CuZnBi(110) surface (F-43m, #216), 8.7 Å thin film
functional: r2SCAN+SOC
mean density of states in a window of roughly ±0.2 eV centred on EF: 0.168 states/eV per atom

Pt7Ni2 (P-31m), (11-20) surface, 9.4 Å film
functional: DFT (PBEsol)
mean density of states in a window of roughly ±0.2 eV centred on EF: 1.660 states/eV per atom
spin polarisation near the Fermi level: -32.04 %
maximum site-projected spin moment: 0.848 Bohr magnetons

HfFeGe (I4/mmm, #139)
functional: OFR2
mean density of states in a window of roughly ±0.2 eV centred on EF: 0.490 states/eV per atom
spin polarisation near the Fermi level: 8.79 %
maximum site-projected spin moment: 1.795 Bohr magnetons

Ru4Pt3(110) surface (I4/mmm, #139), 9.5 Å thin film
functional: HSE06 hybrid DFT
mean density of states in a window of roughly ±0.2 eV centred on EF: 0.804 states/eV per atom

SrPdZnGe2 (I-4m2, #119)
functional: r2SCAN+SOC
mean density of states in a window of roughly ±0.2 eV centred on EF: 0.322 states/eV per atom

cesium hexabromotungstate(IV) (Cs2WBr6) (Fm-3m, #225)
functional: r2SCAN+rVV10
mean density of states in a window of roughly ±0.2 eV centred on EF: 1.377 states/eV per atom

Nb3WMo6(100) surface (P21/m, #11), 15.0 Å thin film
functional: HSE03
mean density of states in a window of roughly ±0.2 eV centred on EF: 0.562 states/eV per atom

YRhGa(010) surface (Pnma, #62), 8.5 Å thin film
functional: HSE06 hybrid DFT
mean density of states in a window of roughly ±0.2 eV centred on EF: 0.549 states/eV per atom

Au8Ag3, (100)-oriented film, film thickness ~13 Å, {510}-oriented with respect to the parent cubic axes
functional: r2SCAN meta-GGA
mean density of states in a window of roughly ±0.2 eV centred on EF: 0.263 states/eV per atom

V2Ru(11-20) surface (P-3m1, #164), 8.4 Å thin film
functional: OFR2
mean density of states in a window of roughly ±0.2 eV centred on EF: 0.995 states/eV per atom

ZnAl3, (110)-oriented film, film thickness ~8 Å, {100}-oriented with respect to the parent cubic axes
functional: rev-vdW-DF2
mean density of states in a window of roughly ±0.2 eV centred on EF: 0.438 states/eV per atom

Ti4SiC2S(11-20) surface (P-6m2, #187), 7.7 Å thin film
functional: HSEsol
mean density of states in a window of roughly ±0.2 eV centred on EF: 0.366 states/eV per atom

TiRh5Ga4(101) surface (P4/mmm, #123), 11.5 Å thin film
functional: HISS
mean density of states in a window of roughly ±0.2 eV centred on EF: 0.298 states/eV per atom

Sr2Cu6As5(101) surface (I4/mmm, #139), 8.2 Å thin film
functional: r2SCAN+rVV10+SOC
remark: doubtful: the cells may differ in a second way, such as a distortion that only some of them made, so their differences needn't come from the stated change
mean density of states in a window of roughly ±0.2 eV centred on EF: 0.387 states/eV per atom

CaVB4(11-20) surface (P6/mmm, #191), 9.1 Å thin film
functional: vdW-DF-cx
mean density of states in a window of roughly ±0.2 eV centred on EF: 0.355 states/eV per atom

LaAg2Sn(11-20) surface (P63/mmc, #194), 11.9 Å thin film
functional: DFT (PBEsol)
mean density of states in a window of roughly ±0.2 eV centred on EF: 0.661 states/eV per atom